First-principles data

formula	space group	system	theory	remark	result	measured
AlInN<sub>2</sub>	R-3m, no. 166	-	LDA	-	formation energy -0.87 eV per atom	-
AlAs<sub>2</sub>In<sub>2</sub>Sb	P3m1, no. 156	-	MACE-MPA-0 (machine-learned potential)	without LO-TO splitting	highest zone-center phonon 317 cm⁻¹	-
anatase-type O<sub>2</sub>Sn	-	-	TASK	-	calculated smallest direct gap 3.633 eV	O2Sn (rutile, P42/mnm): band gap = 3.7 eV (0 K)
N<sub>3</sub>O<sub>4</sub>Sc<sub>3</sub>Zr<sub>2</sub>	Immm, no. 71	-	SevenNet-l3i5 (machine-learned potential)	-	lowest optical phonon at the zone centre (negative if imaginary) -313.6 cm⁻¹	-
Cd<sub>3</sub>S<sub>2</sub>Se<sub>2</sub>Zn	P3m1, no. 156	-	SCAN	-	calculated band gap 1.10 eV	-
CGe<sub>3</sub>Si<sub>3</sub>Sn	Cm, no. 8	-0.75% [010] uniaxial strain	GFN1-xTB (tight binding)	-	calculated band gap 0.00 eV	-
FePtNi6	P4/mmm	-1.5% biaxial strain in the (001) plane	PET-OMat-S (machine-learned potential)	-	volume 11.4 Å³ per atom	-
Al<sub>3</sub>Ga<sub>4</sub>InN<sub>8</sub>	Cm, no. 8	-	PBE	-	volume 11.8 Å³ per atom	-
MnFePt	Fmm2	-4.5% uniaxial strain along [001], other dimensions held	PBE	-	density of states within about 0.4 eV of the Fermi level 1.040 states/eV per atom; largest spin moment on one atom 2.304 μB; uniaxial stress, positive in tension -12.83 GPa	-
Li<sub>2</sub>O<sub>4</sub>RhSc	P-3m1, no. 164	-	MACE-MPA-0 (machine-learned potential)	-	lowest optical phonon at the zone centre (negative if imaginary) -111.0 cm⁻¹	-
GaInO<sub>3</sub>	R32, no. 155	(10-10) biaxial strain, ε = -0.75%	PBE	-	lattice constant c 14.02 Å; density 6.687 g/cm³; mean distance to the nearest neighbour 2.046 Å; shortest distance from O to its first shell of neighbours 1.991 Å; longest distance from O to its first shell of neighbours 2.113 Å; strain normal to the (10-10) plane 0.672 %	-
In₂GaAlO₆	P6̄m2	ε_biax = -2.25% in the (0001) plane	PBEsol	-	electron effective mass 0.25 electron masses	-
trigonal Se	-	(0001) biaxial strain, ε = +3%	r2SCAN+D3(BJ)	-	lowest optical phonon at the zone centre (negative if imaginary) 97.43 cm⁻¹	-
Ga3P2As	Cc	-	PBE	-	formation energy -0.39 eV per atom	-
NiFI	-	sheet	PBE+U	-	largest spin moment on one atom 1.748 μB	-
TiPdGe2	Pmn21	-	PET-OMat-S (machine-learned potential)	-	volume 16.4 Å³ per atom	-